Simulation summary

| Compound | System | Functional | Remark | Result |
|---|---|---|---|---|
| amorphous indium gallium zinc oxide with an atomic ratio of In:Ga:Zn = 2:2:1 | O atom (bonded to 2 In and 1 Ga; 3.55 Å from the defect) at interstitial H (charge -1; as a hydroxyl; nearest metals Zn at 2.5 Å, In at 2.6 Å, In at 2.6 Å, Zn at 2.9 Å and Ga at 3.0 Å) | r²SCAN | not checked against measurements; a learned potential made the glass; metals trap two of the electrons, and in HSE06 such forms are almost never as stable as charge +1; includes a lasting rearrangement of the glass; without the cell's charged background, about 0.2 eV higher per unit of positive charge; with the core hole its sign may differ | initial-state O 1s binding energy relative to the average for oxygen in the defect-free film -0.38 eV; initial-state O 1s core-level shift (CLS) from the same atom's binding energy in the pristine structure -0.12 eV |
| pristine Mo(110) | reaction [C4H9S]* + Mo(cht)(CO)3 → [C4H9S]Mo(cht)(CO)2* + CO (Mo(cht)(CO)3 = tricarbonyl(cycloheptatriene)molybdenum) at a full inhibitor layer of butanethiol (bound by BuSH → C4H9S* + ½ H2; 5.9 per nm²), less one molecule per cell,, surface cell area 1.54 nm², p = 10 Pa | transition-state theory on rev-vdW-DF2//r²SCAN+rVV10 | not checked against measurements; a structure isn't fully relaxed; from a constrained structure, not a true saddle; the final products' energy is unknown; with estimated vibrations | log₁₀ of the net reaction rate per surface site (s⁻¹) at 150 °C, side reactions ignored -55.2; log₁₀ of the net reaction rate per surface site (s⁻¹) at 250 °C, side reactions ignored -45.4; log₁₀ of the net reaction rate per surface site (s⁻¹) at 350 °C, side reactions ignored -38.7 |